Computed values

BEEF-vdW on rescaled rev-vdW-DF2 geometries predicts that Al-terminated Al3Ta(110) with one Ta atom 4.0 Å below the surface replaced by Ga (gallium relaxes away from the ideal site) (remark: the same calculation in rev-vdW-DF2 missed its lab check on pure metals) has a substitutional impurity formation energy (μ_Ga set by gaseous GaH3 minus 3/2 H2, μ_Ta by bulk solid Ta) of 0.72 eV.

BEEF-vdW on rescaled rev-vdW-DF2 geometries gives Cu substituting for one Ir atom at a depth of 0.3 Å in Al/Ir-terminated IrAl(110) (remark: the same calculation in rev-vdW-DF2 missed its lab check on pure metals) an E_f(Cu_Ir) with respect to solid Cu and Ir of 0.77 eV and an energy change on moving the impurity to this site from an equivalent site 4.4 Å below the surface of -0.77 eV.

r²SCAN+rVV10 on rescaled rev-vdW-DF2 geometries gives the MnP-type RhSi(011) slab with one Hf-for-Si substitution 4.2 Å from its Si-terminated surface (b < a < c setting) (remark: the same calculation in rev-vdW-DF2 missed its lab check on pure metals; a whole plane shifted sideways, so it may depend on the slab's size) an E_f(Hf_Si) with respect to solid Hf and Si of 1.23 eV.

RPBE on rescaled rev-vdW-DF2 geometries gives Ge_Si in δ-Ni2Si(100) (Ni termination, depth 0.6 Å) (b < a < c setting) (remark: the same calculation in rev-vdW-DF2 missed its lab check on pure metals; the clean slab may be magnetic) an E_f(Ge_Si) with respect to solid Ge and Si of 0.25 eV.

BEEF-vdW on rescaled rev-vdW-DF2 geometries gives Sb substituting for one Si atom at a depth of 0.4 Å in Si-terminated TaSi2(10-12) (remark: the same calculation in rev-vdW-DF2 missed its lab check on pure metals) a substitutional impurity formation energy (μ_Sb set by gaseous SbH3 minus 3/2 H2, μ_Si by bulk solid Si) of -2.00 eV and an energy change on moving the impurity to this site from an equivalent site 4.2 Å below the surface of -2.47 eV.

RPBE on rescaled rev-vdW-DF2 geometries gives the N-terminated (10-11) surface of epsilon-phase TaN containing one B-on-Ta point defect at a depth of 3.3 Å (boron relaxes away from the ideal site) (remark: the same calculation in rev-vdW-DF2 missed its lab check on pure metals) a substitutional impurity formation energy (μ_B set by gaseous BH3 minus 3/2 H2, μ_Ta by bulk solid Ta) of 2.68 eV.

rev-vdW-DF2 gives I substituting for one Ta atom at a depth of 2.2 Å in Ta(110) (remark: this method missed its lab check on pure metals) a formation energy of substitutional I on the Ta site relative to HI(g) − 1/2 H2(g) and Ta(s) of 2.29 eV and an energy change on moving the impurity to this site from an equivalent site 4.6 Å below the surface of 0.63 eV.

r2SCAN meta-GGA gives substitutional Ru on the Zr site in amorphous Cu50Zr50 (average over sites) (remark: not checked against measurements; a learned potential made the glass; only 1 site gave a value) a substitution energy relative to bulk Ru and bulk Zr of 0.07 eV.

BEEF-vdW on rescaled rev-vdW-DF2 geometries predicts that Cl in place of one Si atom 1.5 Å below the Si-terminated CoSi2(111) surface (remark: the same calculation in rev-vdW-DF2 missed its lab check on pure metals; the thin clean slab is slightly more stable with its upper planes slid; metastable, as the impurity lies over 1 eV lower away from the site) has a formation energy of substitutional Cl on the Si site relative to HCl(g) − 1/2 H2(g) and Si(s) of 3.38 eV and an energy change on moving the impurity to this site from an equivalent site 6.1 Å below the surface of 0.05 eV.

r²SCAN+rVV10 on rescaled rev-vdW-DF2 geometries predicts that the N_Ni defect 1.6 Å beneath the Ni/Si-terminated (010) surface of NiSi (lattice parameters b < a < c, N moves off the lattice site on relaxation) (remark: the same calculation in rev-vdW-DF2 missed its lab check on pure metals) has a substitution energy of N for Ni (N referenced to gas-phase NH3 minus 3/2 H2, Ni to ferromagnetic bulk Ni) of 1.10 eV and an energy change on moving the impurity to this site from an equivalent site 5.0 Å below the surface of -1.84 eV.

rev-vdW-DF2 predicts that Mo substituting for one Ru atom at a depth of 4.4 Å in Ru(10-11) (remark: this method missed its lab check on pure metals) has an E_f(Mo_Ru) with respect to solid Mo and Ru of -0.28 eV.

RPBE on rescaled rev-vdW-DF2 geometries predicts that Cl in place of one Si atom in the top plane of the Si/Ti-terminated C54-TiSi2(131) surface (axes a < b < c, Cl relaxes off the site) (remark: the same calculation in rev-vdW-DF2 missed its lab check on pure metals) has a formation energy of substitutional Cl on the Si site relative to HCl(g) − 1/2 H2(g) and Si(s) of -1.27 eV and an energy change on moving the impurity to this site from an equivalent site 4.6 Å below the surface of -3.56 eV.

RPBE on rescaled rev-vdW-DF2 geometries gives B substituting for one Rh atom at a depth of 2.2 Å in Rh(111) (boron relaxes away from the ideal site) (remark: the same calculation in rev-vdW-DF2 missed its lab check on pure metals) a substitutional impurity formation energy (μ_B set by gaseous BH3 minus 3/2 H2, μ_Rh by bulk solid Rh) of -0.26 eV and an energy change on moving the impurity to this site from an equivalent site 4.3 Å below the surface of -0.56 eV.

RPBE on rescaled rev-vdW-DF2 geometries predicts that the Pt_Al defect 4.3 Å beneath the Al/Rh-terminated (110) surface of RhAl (remark: the same calculation in rev-vdW-DF2 missed its lab check on pure metals) has an E_f(Pt_Al) with respect to solid Pt and Al of 2.59 eV.

rev-vdW-DF2 gives H substituting for one Si atom at a depth of 3.0 Å in Co/Si-terminated CoSi(100) (H sits at the side of the vacancy, whose formation is included) (remark: this method missed its lab check on pure metals; the clean slab may be magnetic) a substitution energy (H taken from gaseous ½ H2, Si returned to solid Si) of 2.07 eV.

rev-vdW-DF2 gives C substituting for one Mo atom at a depth of 2.5 Å in Mo(111) (carbon relaxes away from the ideal site) (remark: this method missed its lab check on pure metals; metastable, as a structure with a displaced host atom lies over 1 eV lower) an energy cost of replacing one molybdenum atom by carbon, relative to gaseous CH4 less 2 H2 and to solid molybdenum of 3.43 eV and an energy change on moving the impurity to this site from an equivalent site 5.2 Å below the surface of -0.35 eV.

BEEF-vdW on rescaled rev-vdW-DF2 geometries gives one Ag-for-Si substitution 4.4 Å deep in tetragonal MoSi2(112) with Si termination (remark: the same calculation in rev-vdW-DF2 missed its lab check on pure metals) an E_f(Ag_Si) with respect to solid Ag and Si of 3.21 eV.

RPBE on rescaled rev-vdW-DF2 geometries predicts that Si-terminated NiSi2(111) with one Ni atom 0.7 Å below the surface replaced by Nb (remark: the same calculation in rev-vdW-DF2 missed its lab check on pure metals) has an E_sub (Nb from Nb(s), Ni to FM Ni(s)) of 1.43 eV.

RPBE on rescaled rev-vdW-DF2 geometries predicts that Ti in place of one Si atom 0.4 Å below the Sc-terminated ScSi(010) surface (axes c < a < b) (remark: the same calculation in rev-vdW-DF2 missed its lab check on pure metals; magnetic, but relaxed without spin) has an E_f(Ti_Si) with respect to solid Ti and Si of 2.74 eV.

r2SCAN meta-GGA predicts that Al on Ni's site in amorphous Zr61Ni39 (mean over sites) (remark: not checked against measurements; a learned potential made the glass; only 2 sites gave a value) has a substitution energy relative to bulk Al and bulk Ni of -0.13 eV.

RPBE on rescaled rev-vdW-DF2 geometries predicts that the I_Al defect 2.1 Å beneath the Al/Ni-terminated (110) surface of NiAl (remark: the same calculation in rev-vdW-DF2 missed its lab check on pure metals) has a formation energy of substitutional I on the Al site relative to HI(g) − 1/2 H2(g) and Al(s) of 4.71 eV and an energy change on moving the impurity to this site from an equivalent site 4.2 Å below the surface of -0.27 eV.

BEEF-vdW on rescaled rev-vdW-DF2 geometries gives Si-terminated PtSi(011) with one Pt atom 4.0 Å below the surface replaced by W (b < a < c setting) (remark: the same calculation in rev-vdW-DF2 missed its lab check on pure metals) an E_f(W_Pt) with respect to solid W and Pt of 1.42 eV.

BEEF-vdW on rescaled rev-vdW-DF2 geometries predicts that Al-terminated Al3Ti(110) with one Ti atom 4.0 Å below the surface replaced by Mg (remark: the same calculation in rev-vdW-DF2 missed its lab check on pure metals) has an E_f(Mg_Ti) with respect to solid Mg and Ti of 1.55 eV.

r²SCAN+rVV10 on rescaled rev-vdW-DF2 geometries gives the θ-CuAl2(001) slab with one As atom substituted at the Cu site 1.0 Å below its Al-terminated surface (arsenic relaxes away from the ideal site) (remark: the same calculation in rev-vdW-DF2 missed its lab check on pure metals) a substitutional impurity formation energy (μ_As set by gaseous AsH3 minus 3/2 H2, μ_Cu by bulk solid Cu) of -1.02 eV and an energy change on moving the impurity to this site from an equivalent site 3.5 Å below the surface of -2.05 eV.

RPBE on rescaled rev-vdW-DF2 geometries gives Ni substituting for one Cu atom at a depth of 3.6 Å in Cu(100) (remark: the same calculation in rev-vdW-DF2 missed its lab check on pure metals) an E_sub (Ni replacing Cu, vs. solid Cu and FM solid Ni) of 0.00 eV and an energy change on moving the impurity to this site from an equivalent site 5.4 Å below the surface of 0.01 eV.

BEEF-vdW on rescaled rev-vdW-DF2 geometries gives Si occupying a single Mo vacancy 0.6 Å below the Mo3Si(110) surface with Si termination (remark: the same calculation in rev-vdW-DF2 missed its lab check on pure metals) an E_f(Si_Mo) with respect to solid Si and Mo of 0.98 eV and an energy change on moving the impurity to this site from an equivalent site 4.1 Å below the surface of -0.05 eV.

RPBE on rescaled rev-vdW-DF2 geometries predicts that substitutional Ta at a top-layer Al site of the Al/Sc-terminated Al3Sc(111) surface (remark: the same calculation in rev-vdW-DF2 missed its lab check on pure metals) has an E_f(Ta_Al) with respect to solid Ta and Al of 1.82 eV and an energy change on moving the impurity to this site from an equivalent site 4.9 Å below the surface of 0.51 eV.

BEEF-vdW on rescaled rev-vdW-DF2 geometries gives Cu substituting for one Si atom at a depth of 0.4 Å in Si-terminated NbSi2(10-12) (remark: the same calculation in rev-vdW-DF2 missed its lab check on pure metals) an E_f(Cu_Si) with respect to solid Cu and Si of 1.18 eV and an energy change on moving the impurity to this site from an equivalent site 4.1 Å below the surface of -0.37 eV.

BEEF-vdW on rescaled rev-vdW-DF2 geometries predicts that Mg in place of one Si atom 4.5 Å below the Si-terminated IrSi(011) surface (axes b < a < c) (remark: the same calculation in rev-vdW-DF2 missed its lab check on pure metals; a whole plane shifted sideways, so it may depend on the slab's size) has an E_f(Mg_Si) with respect to solid Mg and Si of 1.64 eV.

r2SCAN meta-GGA gives substitutional Ir on the W site in amorphous W64B20N16 (average over sites) (remark: not checked against measurements; a learned potential made the glass) a substitution energy relative to bulk Ir and bulk W of -0.12 eV.

PBEsol on r²SCAN geometries gives substitutional Ir on the Ru site in amorphous Ru50Zr50 (average over sites) (remark: not checked against measurements; a learned potential made the glass) a substitution energy relative to bulk Ir and bulk Ru of -0.89 eV.

r²SCAN+rVV10 on rescaled rev-vdW-DF2 geometries predicts that B in place of one Al atom 2.4 Å below the Al(111) surface (B relaxes off the site) (remark: the same calculation in rev-vdW-DF2 missed its lab check on pure metals; a whole plane shifted sideways, so it may depend on the slab's size; metastable, as a structure with a displaced host atom lies lower) has a substitutional impurity formation energy (μ_B set by gaseous BH3 minus 3/2 H2, μ_Al by bulk solid Al) of 0.95 eV and an energy change on moving the impurity to this site from an equivalent site 4.7 Å below the surface of -0.09 eV.